Calculated properties

| Crystal | Case | Functional | Remark | Infrared intensity (per cell, field normal to the surface) [km/mol] |
|---|---|---|---|---|
| α-cristobalite SiO2(101) with a single-silanol density of 4.9 nm⁻² | band of the Si-O stretch of O bonded to Hf and Si (mixed with the Hf-O stretch of O bonded to Hf and Si; one mode per cell) at the reacting site before the step O-Hf(NEtMe)(OH)2* + H2O → O-Hf(OH)3* + HNEtMe (earlier: Hf(NEtMe)4 binds at O-H and loses NEtMe as HNEtMe, then H2O replaces the grafted group's NEtMe with OH, releasing HNEtMe (twice)), A_cell = 1.6 nm² | rev-vdW-DF2 | not checked against measurements | 290 |